Computed values

Compound  Symmetry  Case  Theory  Volume [Å³ per atom]
InAl2  P-3m1  -2% biaxial strain in the (0001) plane  WC  19.2